First-principles data

AlH(NCO)⁻ formation by electron attachment to gas-phase AlH2(NCO) with loss of a neutral hydrogen atom | PBE0-D3(BJ)//ωB97X-D3(BJ) (remark: not checked against measurements) | thermochemical threshold energy at 0 K 1.85 eV
Si(NH2) + Cl⁻ channel of DEA to gaseous SiCl(NH2) | PBE0-D3(BJ)//ωB97X-D3(BJ) (remark: not checked against measurements) | thermochemical threshold energy at 0 K 0.93 eV